First-principles data

With r²SCAN+rVV10, we obtain for LiGeSbTe3 (Cm) a density of 5.81 g/cm³ and a cohesive energy of 3.01 eV/atom.
Calculations on TaTe5 (Cmcm) with DFT-r2SCAN yield a density of 6.74 g/cm³, an energy above competing phases of 53 meV/atom, a cohesive energy of 3.39 eV/atom and a states at Fermi level of 0.35 per eV per atom.
Calculations on Pt3Cd2Ga (R-3m) with DFT-r2SCAN yield a density of 14.23 g/cm³, an energy above competing phases of -6 meV/atom, a cohesive energy of 4.18 eV/atom and a states at Fermi level of 0.23 per eV per atom.
With DFT-r2SCAN, we obtain for Cs2SrCl4 (I4/mmm) a density of 2.97 g/cm³, an energy above competing phases of 16 meV/atom and a cohesive energy of 3.70 eV/atom.
Calculations on Gd3Al5O12 (gadolinium aluminum garnet) (Ia-3d) with BEEF-vdW yield a density of 5.78 g/cm³ and an energy above competing phases of -34 meV/atom. Experimentally, it has a density of 5.95 g/cm³ (garnet).
With DFT-r2SCAN, we obtain for FeNi8 (I4/mmm) a density of 9.13 g/cm³, an energy above competing phases of -3 meV/atom, a cohesive energy of 4.70 eV/atom and a states at Fermi level of 0.64 per eV per atom.
Calculations on AgPd2Se3 (P-3m1) with r²SCAN+rVV10 yield a density of 7.70 g/cm³, an energy above competing phases of 5 meV/atom, a cohesive energy of 3.67 eV/atom and a states at Fermi level of 0.07 per eV per atom.
Calculations on Ni2FeO2(BO3) (Pbam) with r²SCAN+U yield a density of 5.16 g/cm³ and an energy above competing phases of -20 meV/atom. In experiments on Ni2FeO2(BO3) (Pbam), the density is 5.19 g/cm³ (bonaccordite).
Calculations on Ti3NbC4 (Cmmm) with DFT-r2SCAN yield a density of 5.66 g/cm³, an energy above competing phases of 1 meV/atom, a cohesive energy of 7.29 eV/atom and a states at Fermi level of 0.23 per eV per atom.
Calculations on Ir32PtIn15B32 (C2/m) with DFT-r2SCAN yield a density of 13.91 g/cm³, an energy above competing phases of 16 meV/atom, a cohesive energy of 6.07 eV/atom and a states at Fermi level of 0.24 per eV per atom.
With DFT-r2SCAN, we obtain for ordered Zr0.5Ti0.5Zn (P4/mmm) a density of 6.69 g/cm³, an energy above competing phases of 19 meV/atom, a cohesive energy of 3.60 eV/atom and a states at Fermi level of 0.18 per eV per atom.
Calculations on cubic nickel oxide with DFT-r2SCAN yield a density of 6.88 g/cm³, an energy above competing phases of -60 meV/atom and a cohesive energy of 4.91 eV/atom. Experiment gives it a density of 6.67 g/cm³ (cubic, 298 K) and a cohesive energy of 219 kcal/mol.
With DFT-r2SCAN, we obtain for Al2S3 (aluminum sulfide) (Cc) a density of 2.28 g/cm³, an energy above competing phases of -68 meV/atom and a cohesive energy of 4.45 eV/atom. Experimentally, Al2S3 (P61) has a cohesive energy of 4.59 eV per atom (heats of formation). Experimentally, Al2S3 (wurtzite) has a density of 2550 kg/m³.
Calculations on Co2Ta9S6 (P-62m) with DFT-r2SCAN yield a density of 10.63 g/cm³, an energy above competing phases of -27 meV/atom, a cohesive energy of 6.64 eV/atom and a states at Fermi level of 0.39 per eV per atom.
With r²SCAN+rVV10, we obtain for SrHfO3 (Pnma) a density of 7.71 g/cm³, an energy above competing phases of -51 meV/atom and a cohesive energy of 7.15 eV/atom. Experimentally, it has a density of 7.6 g/cm³ (orthorhombic perovskite).
With DFT-r2SCAN, we obtain for Nb13W3 (Amm2) a density of 10.41 g/cm³, an energy above competing phases of 11 meV/atom, a cohesive energy of 6.73 eV/atom and a states at Fermi level of 1.18 per eV per atom.
With DFT-r2SCAN, we obtain for CaHfTeO6 (P312) a density of 6.00 g/cm³, an energy above competing phases of 32 meV/atom and a cohesive energy of 5.63 eV/atom.
With DFT-r2SCAN, we obtain for Fe5Ga3Si2 (Cmcm) a density of 6.87 g/cm³, an energy above competing phases of 54 meV/atom, a cohesive energy of 4.25 eV/atom and a states at Fermi level of 0.43 per eV per atom.
Calculations on YHf15Ti16Al16 (P-3m1) with DFT-r2SCAN yield a density of 7.49 g/cm³, an energy above competing phases of 37 meV/atom, a cohesive energy of 5.16 eV/atom and a states at Fermi level of 0.83 per eV per atom.
Calculations on PdAg2Sn4 (C2/m) with r²SCAN+rVV10 yield a density of 8.33 g/cm³, an energy above competing phases of 93 meV/atom, a cohesive energy of 3.59 eV/atom and a states at Fermi level of 0.35 per eV per atom.
Calculations on RaCaNi (P2_1/m) with r²SCAN+rVV10 yield a density of 5.00 g/cm³, an energy above competing phases of 120 meV/atom, a cohesive energy of 2.87 eV/atom and a states at Fermi level of 0.64 per eV per atom.
Calculations on BaPr2NiO5 (Immm) with r²SCAN+U yield a density of 6.78 g/cm³ and an energy above competing phases of -20 meV/atom.
With r²SCAN+D4, we obtain for ZnC4N2H14Br4 (P2_1/c) a density of 2.80 g/cm³ and an energy above competing phases of 56 meV/atom.
With DFT-r2SCAN, we obtain for La3Al4Si6 (P-3m1) a density of 4.07 g/cm³, an energy above competing phases of 1 meV/atom, a cohesive energy of 4.69 eV/atom and a states at Fermi level of 0.34 per eV per atom.
With DFT-r2SCAN, we obtain for Hf3B4 (Immm) a density of 11.84 g/cm³, an energy above competing phases of 9 meV/atom, a cohesive energy of 7.17 eV/atom and a states at Fermi level of 0.24 per eV per atom.
With DFT-r2SCAN, we obtain for GaVO4 (gallium vanadate) (I-4) a density of 2.64 g/cm³, an energy above competing phases of 40 meV/atom and a cohesive energy of 5.41 eV/atom.
Calculations on Y2Si (Cmcm) with DFT-r2SCAN yield a density of 4.36 g/cm³, an energy above competing phases of 79 meV/atom, a cohesive energy of 4.92 eV/atom and a states at Fermi level of 0.27 per eV per atom.
With r²SCAN+rVV10, we obtain for Y2Pd6Al (C2/m) a density of 8.85 g/cm³, an energy above competing phases of 62 meV/atom, a cohesive energy of 5.22 eV/atom and a states at Fermi level of 0.31 per eV per atom.
With r²SCAN+rVV10, we obtain for CaYBiSe4 (P2/m) a density of 5.47 g/cm³ and a cohesive energy of 4.43 eV/atom.
Calculations on Tm4Zr3O12 (P-1) with DFT-r2SCAN yield a density of 7.82 g/cm³ and an energy above competing phases of -29 meV/atom.
With r²SCAN+rVV10, we obtain for GdBiSe3 (R3m) a density of 6.91 g/cm³, an energy above competing phases of 53 meV/atom and a cohesive energy of 4.22 eV/atom.
With DFT-r2SCAN, we obtain for Sn8Ge15ReO48 (P1) a density of 5.18 g/cm³, an energy above competing phases of 115 meV/atom and a cohesive energy of 4.88 eV/atom.